compound	case	functional	remark	ionization potential [eV]
TeSe$_{2}$	neutral Te vacancy in a sheet, periodic cell with 36 atoms	HSE12	doubtful: the run may have ended in a false, metastable or unconverged electronic or spin state	6.19